Computed values

When β-PbO2 in P42/mnm (-2.4% biaxial strain in the (100) plane) is calculated with vdW-DF3-opt1, the lowest ω$_{opt}$(Γ) (< 0 if imaginary) is 83.10 cm⁻¹.
When Li2TiF6 in Fm-3m is calculated with r²SCAN (remark: doubtful), the directional harmonic mean hole mass ⟨1/m$_h$*⟩⁻¹ is 3.058 m₀.
We ran PBEsol on FePt$_3$ in I4/mmm and found that its lowest ω$_{opt}$(Γ) (< 0 if imaginary) is 103.2 cm⁻¹.
We ran PBEsol on MgZnSe$_2$ in I-42d and found that its average electron effective mass is 0.14 m₀.
We ran MS-PBEl on In$_3$RhGa$_2$ in Immm and found that its V/N is 20.0 Å³ per atom.
We ran PBEsol on NiSb2 in Fm-3m (on the lattice of PtSb2) and found that its DOS within ~0.2 eV of E$_F$ is 0.416 states/eV per atom, its ⟨v$_F$⟩ is 5.704 10⁵ m/s and its maximum spin magnetic moment on a single atom is 0.000 μB.
When YPdZnGe2 in I-4m2 is calculated with r²SCAN, the calculated density is 7.508 g/cm^3, the average nearest-neighbour interatomic distance is 2.605 Å, the a is 4.086 Å, the c lattice constant is 10.76 Å and the mean distance between the germanium site and the 5 closest atoms is 2.502 Å.
We ran PBEsol on ZnWF$_6$ in P312 and found that its VRH shear modulus G is 23.61 GPa, its Hill Young's modulus E$_H$ is 62.17 GPa, its single-crystal elastic constant C11 is 70.92 GPa, its single-crystal elastic constant C12 is 39.62 GPa, its single-crystal elastic constant C13 is 48.83 GPa and its single-crystal elastic constant C33 is 110.1 GPa.